Simulation summary

Within r²SCAN+rVV10, the band of the O-H stretch of hydrogen-bonded OH bonded to Si (the highest in wavenumber of 3 such; one mode per cell) at the reacting site before the step O-H* + (O)2Hf(NEtMe)2* → (O)3Hf(NEtMe)* + HNEtMe (earlier: Hf(NEtMe)4 binds at O-H and loses NEtMe as HNEtMe, then the grafted group loses NEtMe as HNEtMe to another O-H) on amorphous SiO₂ with 4.1 OH/nm² (simulation cell of 1.5 nm²) (remark: one small patch, and a learned potential made the glass) is found to have an average length of the bonds undergoing the stretching vibration of 0.970 Å, an interatomic force constant along the bond axis, from the Cartesian Hessian of 46.0 eV/Å² and a H-bond length d(H···O) of 1.98 Å.